First-principles data

1. Hf4Mg4SbAs3 (space group Amm2, orthorhombic): DFT-HSE06 volume 20.9 Å^3/atom
2. ZrHfC (space group P3m1, trigonal): mBEEF electronic DOS in a window of about ±0.4 eV centered on the Fermi energy 0.718 states/eV per atom
3. ruthenium(III) iodide (RuI3) (space group P-31m, trigonal): DFT-r2SCAN electronic DOS in a window of about ±0.4 eV centered on the Fermi energy 0.853 states/eV per atom, electron spin polarization in an energy window around EF -50.58 %, maximum local spin moment 0.628 Bohr magnetons
4. Pb2HgF6 (space group Immm): DFT-PBEsol bulk elastic modulus 81 GPa
5. In2Se5 (space group P1): DFT-r2SCAN computed largest eigenvalue gap in the neighborhood of the Fermi level 1.435 eV, computed highest occupied to lowest unoccupied eigenvalue gap 1.435 eV
6. PdCsCl3 (space group Ibam, orthorhombic): HSE06+SOC computed largest eigenvalue gap in the neighborhood of the Fermi level 3.152 eV, computed highest occupied to lowest unoccupied eigenvalue gap 3.152 eV
7. Rh2SrO6(11-20) slab (space group P-31m, trigonal), film 5.2 angstroms in thickness: DFT-PBEsol ionization energy 5.90 eV
8. NiSbO2 (space group C2221), neutral Ni-on-Sb antisite, 32-atom cell: DFT-HSE06 electronic DOS in a window of about ±0.4 eV centered on the Fermi energy 0.081 states/eV per atom, electron spin polarization in an energy window around EF -93.27 %, total spin moment ms of the cell 11 Bohr magnetons, maximum local spin moment 1.636 Bohr magnetons
9. Zn4BeS3Te2(11-20) slab (space group R3m, rhombohedral), film 3.9 angstroms in thickness: r2SCAN+rVV10+SOC (remark: doubtful: it includes the strain energy of another functional's geometry) surface energy γ 0.29 J/m^2
10. Al3RhMg2 (space group R-3m, rhombohedral), Co substituting for Rh (Co_{Rh}), 1/4 substitution: MS-PBEl (remark: doubtful: it includes the strain energy of another functional's geometry) ΔE_sub 1.65 eV
11. LaNiP (space group P63/mmc), Se substituting for P, 1 in 12: DFT-PBEsol ΔE_sub -0.09 eV
12. NiPdFe2(100) slab (space group I4/mmm, tetragonal), film 9.0 angstroms in thickness: rMS-RPBEl electronic DOS in a window of about ±0.2 eV centered on the Fermi energy 0.771 states/eV per atom, electron spin polarization in an energy window around EF -63.75 %, maximum local spin moment 3.147 Bohr magnetons
13. FeCo3Ga4 (space group P4/mmm): r2SCAN-L (remark: doubtful: it includes the strain energy of another functional's geometry) ΔHf -0.19 eV per atom
14. HgZnTe2 (space group Pna21), (100) surface, 7.7 Å film: r2SCAN+rVV10 surface energy γ 0.29 J/m^2
15. ZnAu2Pd2 (space group Fmmm, orthorhombic): DFT-r2SCAN electronic DOS in a window of about ±0.4 eV centered on the Fermi energy 0.261 states/eV per atom, Hill-averaged shear modulus GH 40.35 GPa, Hill-averaged Young's modulus 111.7 GPa, Poisson's ratio (Voigt–Reuss–Hill average) 0.384, polycrystalline P-wave velocity 3.857 km/s, S-wave velocity of the polycrystalline material 1.676 km/s
16. Zn2Mo3N(001) slab (space group P4132, cubic), film 5.0 angstroms in thickness: r2SCAN+D3(BJ) surface energy γ 2.93 J/m^2
17. In4Au5Co(010) slab (space group Cm, monoclinic), film 4.4 angstroms in thickness: DFT-r2SCAN surface energy γ 0.83 J/m^2
18. Y3O (space group P6322, hexagonal), neutral native Y interstitial (Y_{i}), supercell size: 24 atoms, chemical potential limit: Y-rich: r2SCAN+D3(BJ) ΔEf 2.44 eV
19. YLa5As6 (space group C2/m, monoclinic): DFT-PBEsol ΔHf -1.53 eV per atom
20. Li3Cs2Br5 (space group C2/m, monoclinic), S substituting for Br (S_{Br}) (4-fold site), 1/15 substitution: DFT-HSE06 lattice parameter along the a axis 15.61 Å, unit cell dimension b 4.513 Å, unit-cell parameter c 10.07 Å, average nearest-neighbor distance at the doped site 2.393 Å, volume change per atom 0.898 %
21. Ni3Rh(111) slab (space group Pm-3m, cubic), film 4.1 angstroms in thickness: vdW-DF-cx magnetic moment 0.80 μ_B/atom
22. Fe2YGeP (space group I4mm, tetragonal), neutral Fe antisite on the P site (Fe_{P}), 25-atom simulation cell: DFT-r2SCAN (remark: doubtful) mean radial displacement of the defect's first coordination shell (positive outward) 0.029 Å, maximum displacement of a host atom from its unrelaxed position 0.101 Å
23. CaCu5-type Pt5Sr, Al substituting for Pt (Al_{Pt}) (6-fold site), 1/30 substitution: DFT-r2SCAN lattice parameter along the a axis 5.460 Å, unit-cell parameter c 4.342 Å, ⟨dNN⟩ (dopant site, 6-fold coordination) 2.630 Å, volume change per atom 0.000 %
24. CaPdIn2, (001) film, about 8 Å thick, with Al for the outermost In: DFT-HSE06 computed electronic band gap 0.00 eV